Simulation summary

Rh (Fm-3m), (111) surface; PBE; surface energy: 2.05 J/m2
NiV₃S₆ (No. 2); r²SCAN; volume: 16.7 Å³/atom
CsPt (No. 123), non-spin-polarized; PBE; density: 6.99 g/cm³; cohesive energy: 2.63 eV/atom; states at Fermi level: 2.28 per eV per atom
YbThIr (No. 63); r2SCAN+rVV10; volume: 26.7 Å³/atom
Th2Ir (P6/mmm), (10-10) surface; r2SCAN+rVV10; surface energy: 1.06 J/m2
Mg₁₅Os₆As₂H₃₆ (No. 44), substitutional lithium impurity at the magnesium site; the study of a defect (r2SCAN, against HSE06's band edges, with one trapped carrier's self-interaction removed); defect's formation energy in mid-gap, under the growth that favours it: 0.78 eV
(001)-oriented ThRu₂SiP surface (No. 123); BEEF-vdW, on RPBE's structures; adsorption energy of N by BEEF-vdW: -1.06 eV
Pa₂Ni₈P (No. 38); r²SCAN; volume: 13.5 Å³/atom
Ti5Sn3C3 (P3m1); r²SCAN; density: 6.21 g/cm³; energy above competing phases: 84 meV/atom; cohesive energy: 5.79 eV/atom; states at Fermi level: 0.47 per eV per atom
W9NiC8 (P-6m2); r²SCAN; net magnetic moment: 0.00 μB/atom
BaY2MgO5 (Immm), (011) surface; r²SCAN; surface energy: 1.20 J/m2
Cd dissolved in Cu at 465°C under +1.5 GPa; VASP (PBE) (remark: positive pressure is hydrostatic tension); solute's relaxation volume: 9.48 Å³; attempt frequency: 2.71 THz; activation energy of the solute's diffusion: 1.58 eV; log10 of the solute's D in cm²/s: -12.69
LiBiO3 (C2/m); r²SCAN; formation energy: -1.31 eV/atom
A15 Nb₃Rh; PBE; net magnetic moment: 0.00 μB/atom
(011̄5)-oriented β-molybdenum diboride surface (No. 166); r2SCAN+rVV10; surface energy: 3.25 J/m2
KNa₅P₂ (No. 71); HSE06; calculated least direct gap: 0.49 eV